DFT results

compound, method, remark, upper limit of log10 k∞ (k∞ in s⁻¹) at 200 °C, upper limit of log10 k∞ (k∞ in s⁻¹) at 300 °C, upper limit of log10 k∞ (k∞ in s⁻¹) at 400 °C
gas-phase reaction [ZnMeBr]2 → 2 ZnMeBr, a collision-limit estimate on ωB97M-V//PBE0-D3(BJ), not checked against measurements, 9.1, 10.4, 11.2